We ran r2SCAN on Pd migration by the interstitial mechanism in wurtzite BeO [P63mc] (path: the lowest for long-range travel within one plane, charge 0) (remark: it may have changed its form; not checked against measurements) and found that its hopping barrier for (001) biaxial strain of +2% is 0.763 eV.